DFT results

DFT (PBEsol) predicts that C_N (site 3 of 8) in YAl₃N₄ [Cm] (12.5% C) has a lattice constant a of 21.09 angstrom, a unit cell dimension b of 3.287 angstrom, a lattice constant c of 5.889 angstrom, an avg. dopant–NN distance (3 neighbors) of 2.016 angstrom and a change in cell volume per atom of 1.389 %.
DFT (PBE) gives Ga₂AlAs₃ [Imm2] a lattice constant a of 4.066 angstrom, a unit cell dimension b of 12.18 angstrom, a lattice constant c of 5.736 angstrom, a density of 4.572 g/cm^3, a mean nearest-neighbour (NN) spacing of 2.483 angstrom and a minimum nearest-neighbour distance of 2.480 angstrom.
r2SCAN meta-GGA gives Ir substituting for Ru in Ru2CoNiAl4 [Cmmm] (12.5% Ir) a lattice constant a of 5.908 angstrom, a unit cell dimension b of 11.46 angstrom, a lattice constant c of 2.949 angstrom, an avg. dopant–NN distance (14 neighbors) of 2.709 angstrom and a change in cell volume per atom of 0.095 %.
r2SCAN meta-GGA gives Zr_Th in ThRhGa [P6̄2m] (16.7% Zr) a lattice constant a of 7.145 angstrom, a lattice constant c of 4.018 angstrom, an avg. dopant–NN distance (11 neighbors) of 3.043 angstrom and a change in cell volume per atom of -2.678 %.
DFT (PBE) predicts that LiLaVO₄ [P4/nmm] has a lattice constant a of 3.795 angstrom, a lattice constant c of 11.68 angstrom, a density of 5.150 g/cm^3, a mean nearest-neighbour (NN) spacing of 2.025 angstrom and a minimum nearest-neighbour distance of 1.750 angstrom.
DFT (PBEsol) predicts that CuInSe2 [P-4m2] has a lattice constant a of 4.103 angstrom and a lattice constant c of 5.737 angstrom.
DFT (PBE) predicts that HfGeO₄ [Cmmm] has a lattice constant a of 6.580 angstrom, a unit cell dimension b of 6.716 angstrom and a lattice constant c of 3.077 angstrom.
r2SCAN meta-GGA gives Te substituting for Cl in Na3OCl [Pm-3m] (1 in 8) a lattice constant a of 4.498 angstrom, an avg. dopant–NN distance (12 neighbors) of 3.182 angstrom and a change in cell volume per atom of 2.163 %.